Simulation summary

Compound & Case & Theory & Remark & Result \\
\hline
amorphous In-Ga-Zn-O (In:Ga:Zn = 1:3:6) & Ga atom (neighbours O at 1.87, 1.89, 1.95 and 2.00 Å; nearest metal Ga at 2.68 Å; 3.56 Å from the defect) at an O vacancy holding one H (charge 0; as H on metal; the missing O was bonded to 1 Ga and 3 Zn; nearest metals Zn at 1.5 Å, Ga at 2.0 Å, Zn at 2.5 Å, Ga at 3.1 Å and Zn at 3.1 Å) & LAK on r2SCAN geometries & not checked against measurements; a learned potential made the glass; the isotropic part lacks core polarization; this form is never the stable one in HSE06 & isotropic ⁶⁹Ga hyperfine interaction A_iso 306 MHz; ⁶⁹Ga principal hyperfine coupling (smallest in magnitude) 272 MHz; intermediate-magnitude principal value of the ⁶⁹Ga hyperfine tensor 274 MHz; largest-magnitude principal value of the ⁶⁹Ga hyperfine tensor 374 MHz \\
amorphous Ga-Zn mixed oxide with a molar Ga-to-Zn ratio of 2:1 & metal with the most spin at an O vacancy holding one H (charge 0; with one electron trapped on metals) & LAK on r2SCAN geometries & not checked against measurements; a learned potential made the glass; the isotropic part lacks core polarization; such forms are almost never the stable ones; some sites may ionize in a larger cell; some sites aren't minima in HSE06 & isotropic ⁶⁹Ga hyperfine coupling, mean over 25 sites where that is Ga 2650 MHz; minimum isotropic hyperfine coupling constant of ⁶⁹Ga over 25 sites where that is Ga 1044 MHz; maximum ⁶⁹Ga A_iso over 25 sites where that is Ga 4285 MHz; 1σ of the ⁶⁹Ga Fermi-contact hyperfine coupling across 25 sites where that is Ga 961 MHz \\